First-principles data

1. O vacancy with added H near the interface of SiO2 on the polar faces of GaN, Ga-face (0001) GaN/a-SiO2 interface 1, 0.7 Å into the SiO2: HSE06 hybrid DFT (remark: one site in one model; shallow levels aren't counted; the passivant doesn't stay bonded at the defect; includes a wider rearrangement of the stack) stable charge with the Fermi level at the VBM of GaN 3 e, stable charge with the Fermi level at the CBM of GaN -1 e
2. second activated complex formed when an aqueous H2F3⁻ ion cleaves the silicon–oxygen bond of the SiO2 model compound Si(OSiH3)3-OH, 3 further explicit waters, etchant at 1 mol/L, associative path; at this point: Si-O breaks: ωB97M-V/SMD//B3LYP-D4 Si-O Wiberg bond order (bond to the leaving group) 0.20, intrinsic atomic orbital charge on the central Si 1.95 e, intrinsic atomic orbital charge on the leaving O -0.75 e
3. the aqueous cleavage of the Si-H bond of Si(NH2)3-H (a cluster model of hydrogen-rich nitride or polysilazane) by water, 3 further explicit waters, in pure water, associative path: ωB97M-V/C-PCM//B3LYP-D4 (remark: this method missed its lab check) Gibbs energy of the reactant complex relative to the separated reactants (25 °C) 22.4 kJ/mol, Gibbs energy of the first transition state relative to the separated reactants (Si-O forms and H transfer, 25 °C) 75.9 kJ/mol, Gibbs energy of the first intermediate relative to the separated reactants (adduct, 25 °C) -2.8 kJ/mol, Gibbs energy of the second transition state relative to the separated reactants (Si-O forms and 2 H transfers, 25 °C) 67.8 kJ/mol, Gibbs energy of the second intermediate relative to the separated reactants (adduct, 25 °C) -8.5 kJ/mol, Gibbs energy of the third transition state relative to the separated reactants (Si-H breaks, 25 °C) 58.9 kJ/mol
4. InGaZnO4 (amorphous), O atom (bonded to 1 In, 1 Ga and 1 Zn; 3.82 Å from the defect) at interstitial H (charge -1; as H on metal; nearest metals Ga at 1.6 Å, Ga at 2.1 Å, Zn at 3.3 Å, In at 3.3 Å and Ga at 3.3 Å): LAK on r2SCAN geometries (remark: such values missed their lab check; a learned potential made the glass; usually not the lowest form at this charge) quadrupole coupling C_Q of ¹⁷O 3.35 MHz
5. calcium fluoride CaF2 [#225], As substitutional on F (As_F): r2SCAN meta-GGA unpaired electrons (charge +4) 0.0, unpaired electrons (charge +3) 1, unpaired electrons (charge +2) 0.0, unpaired electrons (charge +1) 1, unpaired electrons (charge 0) 0.0, unpaired electrons (charge -1) 1
6. methylated amorphous SiO2 (a model of SiOCH), with 2.8 Si-CH3 and 1.4 OH per nm², reaction O-H* + Ru(dmpd)2 → O-Ru(dmpd)* + Hdmpd (Ru(dmpd)2 = bis(2,4-dimethylpentadienyl)ruthenium) at a full inhibitor layer of acetic acid (bound by AcOH + OH* → C2H3O2* + H2O; 0.7 per nm²), 1.45 nm² cell: ωB97M-V//r2SCAN+rVV10 (remark: not checked against measurements; one patch of a glass that a learned potential made; the slab may have a lower form) reaction energy (from the separated reactants to the adsorbed products) 1.66 eV, reaction energy (from the separated reactants to the separated products) 1.55 eV
7. hydrogen-covered germanium (001) 2×1 surface, reaction Sn (second layer) + Ge (top layer) → Sn (top layer) + Ge (second layer) (direct exchange between the top two layers; the two bonded atoms swap places directly, with no adatom or vacancy to help), surface supercell of 2.56 nm²: transition-state theory on HSE06-D3(BJ)//r2SCAN+rVV10 with a ωB97M-V cluster correction (remark: not checked against measurements) log10 of the rate constant of crossing the barrier in s⁻¹ (300 °C) -14.3, log10 of the rate constant of crossing the barrier in s⁻¹ (400 °C) -10.0, log10 of the rate constant of crossing the barrier in s⁻¹ (500 °C) -6.9
8. monoclinic ZrO2, N interstitial defect (N_i), charge 0, spin 1/2, about C1 symmetry, nucleus: Zr with 7 O at 2.08 to 2.32 Å and 1 N at 2.22 Å, 2.22 Å from the atom with the most spin: r2SCAN on HSE06 geometries (remark: this charge is never the stable one; the isotropic part lacks core polarization; in a test radical the isotropic part was over 25% off the all-electron value) axial ⁹¹Zr hyperfine coupling b (A∥ = a + 2b) -0.17 MHz
9. hydrolysis of the Si–O bond of Si(OCH2CH3)3-OCH2CH3 in aqueous solution, associative reaction in pure water with 3 more waters included explicitly: B3LYP-D4/C-PCM (remark: this method missed its lab check) Gibbs energy rise at 25 °C (between the two points that set ωB97M-V's barrier) 110.9 kJ/mol
10. polar orthorhombic HfO2 (space group 29) with a cation-site Ce fraction of 6.25%, (111) layer biaxially strained by -1%, one Hf30Ce2O64 quasirandom cell, no configurational averaging: r2SCAN+rVV10 volume per cation site 33.25 Å³, mean polar displacement of the anions from their fluorite sites 0.284 Å, mean in-plane stress (positive if tensile) -3.8 GPa
11. iodine transfer from cyclo[CH(SiI)CHCHCHCH]* to the Sc/Si-terminated ScSi(010) surface (forming cyclo[CH(Si)CHCHCHCH]* + I*, axes c < a < b): harmonic transition-state theory on RPBE//rev-vdW-DF2 (remark: the path may rise further; a lower path, on which other bonds change too, may exist; the barrier may be far too high, as the path may not begin at the reactant's lowest pose; only an estimate, as no saddle converged) log10 of the forward rate constant in s⁻¹ (200 °C) -2.5, log10 of the forward rate constant in s⁻¹ (300 °C) 0.0, log10 of the forward rate constant in s⁻¹ (400 °C) 1.7
12. gas-phase reaction TaEt5 + H2O → TaEt4(OH) + C2H6: r2SCAN-D4//PBE0-D3(BJ) (remark: not checked against measurements) reaction enthalpy at 298 K -182.0 kJ/mol
13. bare Mo(110) surface, tetrakis(dimethylamido)molybdenum adsorbed on a full inhibitor layer of aniline (bound by aniline → C6H6N* + ½ H2; 2.6 per nm²), less one molecule per cell,, in-plane cell area 1.54 nm², pressure of the gas 10 Pa: transition-state theory on rev-vdW-DF2//r2SCAN+rVV10 (remark: not checked against measurements; its electronic state is in doubt; with estimated vibrations) log10 of the equilibrium fractional coverage by the intact molecule, ignoring reactions (250 °C) -7.5
14. gaseous TaCl2(NH2)⁻, doublet, anion of: amidodichlorotantalum: ωB97X-D3(BJ) (remark: a ground state's spin is unsure) Ta-Cl distance (center to ligand) 2.352 Å, Ta-N distance 1.983 Å, Cl-Ta-Cl angle 141 degrees, Cl-Ta-N angle 109 degrees
15. first intermediate in the aqueous cleavage of the In-O bond of In(OH)2(H2O)-OIn(OH)2(H2O) (a cluster model of In2O3) by NH2OH (by its O), 3 further explicit waters, etchant at 1 mol/L, a path on which the metal first binds the new group; at this point: with the bond whole and a new group other than water on the metal: ωB97M-V/SMD//B3LYP-D4 In-O Wiberg bond order (bond to the leaving group) 0.33, intrinsic atomic orbital charge on the central In 1.53 e, intrinsic atomic orbital charge on the leaving O -0.91 e
16. gaseous GeBr2: PBE0-D3(BJ) Ge-Br distance (centre to ligand) 2.337 Å, intrinsic atomic orbital charge on the central Ge 0.48 e, Bader charge on the central Ge 0.99 e
17. the reaction Si(CH3)3(OC(CH3)(CHC(CH3)(O)))* → Si(CH3)2(OC(CH3)(CHC(CH3)(O)))* + CH3* on Ru(0001): RPBE//rev-vdW-DF2 (remark: not checked against measurements) reaction energy (each species adsorbed separately) -0.26 eV
18. amorphous GaZnO_x (Ga/Zn = 1/5), Zn atom (bonded to 4 O at 1.89 to 2.06 Å), pristine, quenched model 1: r2SCAN with semicore states (remark: such values missed their lab check; a learned potential made the glass) quadrupole coupling C_Q of ⁶⁷Zn -27.3 MHz
19. gas-phase reaction Al(N(CH3)2)2F → AlH(N(CH3)2)F + CH3NCH2: rev-vdW-DF2//PBE0-D3(BJ) (remark: the same calculation in ωB97M-V missed its lab check on main-group barriers) activation enthalpy at 298 K (one step) 152.3 kJ/mol
20. Mo-Pt compound MoPt2 [#71], r²SCAN geometry, a < b < c setting: r2SCAN with spin–orbit coupling (remark: the lattice has imaginary phonons at 295 K in one or more functionals) ballistic conductance per area (across the (111) plane) 1.01 ×10¹⁵ S/m²
21. Ge–H oxidation reaction between GeH3-H and H2O2 in water, one-step oxidation pathway at c_etchant = 1 M, model with 3 additional explicit H₂O: PBE0-D3(BJ)/SMD//B3LYP-D4 (remark: this method missed its lab check; the change with temperature is unreliable; B3LYP-D4 and ωB97M-V disagree, so the saddle may be misplaced; ωB97M-V's barriers for Ge and SiGe are far above those from measured etch rates) log10 of the Eyring rate per bond in s⁻¹ (80 °C, 1 mol/L of etchant) -7.7
22. gaseous InH3(NCMe), NCMe: acetonitrile: PBE0-D3(BJ) In-H distance (centre to ligand) 1.733 Å, In-N distance (centre to ligand) 2.409 Å, intrinsic atomic orbital charge on the central In 0.42 e, Bader charge on the central In 1.15 e
23. Zn and Ti co-doped wurtzite GaN (8.33% and 8.33% of cation sites, respectively), σ = 0, monodomain, single SQS configuration, Ga40Zn4Ti4N48: r2SCAN+rVV10 (remark: this method missed its lab check) piezoelectric constant d33 3.5 pm/V, piezoelectric constant d31 -1.7 pm/V, piezoelectric constant d15 -2.9 pm/V, piezoelectric constant d33,f of a clamped film (along c) 2.54 pm/V
24. near-interfacial (V_O + NH) defect in a-SiO2/a-InGaZnO4 heterostructure model 2, 6.6 angstroms inside the InGaZnO4 (amorphous) from interface 1: HSE06 hybrid DFT (remark: one site in one model; shallow levels aren't counted; the passivant doesn't stay bonded at the defect) stable charge with the Fermi level at the VBM of amorphous InGaZnO4 2 e, stable charge with the Fermi level at the CBM of amorphous InGaZnO4 0.00 e
25. Al(CH3)F2* → AlF2* + CH3* on Al-terminated RuAl(100): optB88-vdW//rev-vdW-DF2 (remark: this method puts whole depositions too far uphill) reaction energy (each species adsorbed separately) 0.79 eV
26. hydroxylated monoclinic HfO2(-111), with 2.3 terminal OH and 2.3 bridging OH per nm², Hf atom (bonded to 4 N, and to 2 O of the surface) of intact adsorbed Hf(NMe2)4, coverage 0.76 per nm²: r2SCAN+rVV10 (remark: at best metastable, as a reacted form is lower) shortest bond length Hf-N 2.06 Å, longest bond length Hf-N 2.33 Å, shortest bond length Hf-O (to the surface) 2.14 Å, longest bond length Hf-O (to the surface) 2.25 Å, height above the adsorbate-free surface's top heavy atom 1.1 Å
27. Ir(acac)(CO)2 adsorbed on Ir(111) precovered with 3.7 NH per nm², 1.61 nm² cell, acac: acetylacetonate: rev-vdW-DF2 (remark: this method missed its lab check on clean surfaces; the layer rearranges into a higher form than its reference, and a lower one may exist; the search may have missed a lower arrangement of the layer) adsorption energy (negative if bound) -2.51 eV, change in adsorption energy from the clean surface (positive if weaker) 0.47 eV
28. W(CO)5 adsorbed on W(110): r2SCAN+rVV10//rev-vdW-DF2 (remark: the same calculation in rev-vdW-DF2 missed its lab check) formation energy (against W(s), CH4(g), H2O(g) and H2(g)) 5.40 eV
29. gas-phase reaction Zn(acac)2(NH2Me) → Zn(acac)2 + MeNH2, acac: acetylacetonato: a collision-limit estimate on CCSD(T)//PBE0-D3(BJ) (remark: not checked against measurements) log10 of an upper bound on the high-pressure rate constant in s⁻¹ (200 °C) 11.4, log10 of an upper bound on the high-pressure rate constant in s⁻¹ (300 °C) 12.5
30. otherwise H-covered Si(001)-2×1, with one Sb atom just under the site, reaction Si2H6(g) → SiH3* + SiH3* (dissociative adsorption) at the two atoms of one dimer (bare Si and bare Si), 2.36 nm² cell: transition-state theory on HSE06-D3(BJ)//r2SCAN+rVV10 (remark: r2SCAN+rVV10 missed its lab check on barriers; a lower path may exist) log10 of the rate constant of crossing the barrier in s⁻¹ (from the adsorbed state, 800 °C) 4.9, log10 of the rate constant of crossing the barrier in s⁻¹ (from the adsorbed state, 1000 °C) 6.0
31. In-Ga-Zn oxide (amorphous, 1:3:6 metal atomic ratio), O atom (bonded to 1 In, 1 Ga and 2 Zn; 2.54 Å from the defect) at interstitial H (charge -1; as H on metal; nearest metals Ga at 1.6 Å, Ga at 2.3 Å, Zn at 2.6 Å, Zn at 3.1 Å and Zn at 3.3 Å): r2SCAN meta-GGA (remark: such values missed their lab check; a learned potential made the glass; usually not the lowest form at this charge; the sign means little, as η is near 1) quadrupole coupling C_Q of ¹⁷O 2.13 MHz, field-gradient asymmetry η 1
32. gaseous Ni(OMe)⁺, triplet, cation of: methoxonickel: ωB97X-D3(BJ) Hirshfeld charge on the Ni atom 0.86 e, Hirshfeld charge on the methoxo ligand 0.14 e, Hirshfeld spin population on the Ni atom 1.38, Hirshfeld spin population on the methoxo ligand 0.62